Q: What does HSE06 on r2SCAN+rVV10 geometries give for t-ZrO2:Ga (P42/nmc) with 12.5% Ga on the cation sublattice and 3.12% charge-compensating V_O on the O sublattice (zero stress, one Zr28Ga4O62 special quasirandom structure (SQS)) (remark: not checked against measurements; the tetragonal cell is distorted, and is tetragonal only on average)?
A: The calculated energy band gap (counting any defect levels) is 5.35 eV.